DFT results

| Crystal | Symmetry | System | Functional | Result |
|---|---|---|---|---|
| S4SnTi | Cm | -3% biaxial strain in the (100) plane | r2SCAN+D3(BJ) | lattice constant a 24.51 Å; lattice constant b 3.425 Å; lattice constant c 6.042 Å; density 3.982 g/cm³; mean distance to the nearest neighbour 2.443 Å; shortest distance from S to its first shell of neighbours 2.409 Å |
| SrI2 | Fm-3m | -1.5% biaxial strain in the (001) plane | DFT-r2SCAN | hole mass (harmonic mean over directions) 0.607 m_e; energy relative to the unstrained cell 3.860 meV/atom; mean in-plane stress, positive in tension -0.931 GPa |